DFT results

RPBE//rev-vdW-DF2 gives the reaction Rh(CH2CHCHCH2)(Cp)* → Rh(CH2CHCHCH2)* + (Cp)* on Rh(111) precovered with 1.9 (Cp) per nm² (cell cross-section 1.57 nm^2) (remark: no saddle, as the path falls straight to the products; the top lies below the separated reactants or products) a barrier along the proposed path, relative to the gas-phase reactant of 1.31 eV.

r²SCAN with semicore states predicts that an O atom (bonded to 4 In at 2.11 to 2.26 Å) (the higher in coupling of 2 such) in In₂O₃ in the amorphous phase (undefected host, quenched structure no. 6) (remark: such values missed their lab check; a learned potential made the glass) has a NQCC C_Q for ¹⁷O of -0.96 MHz.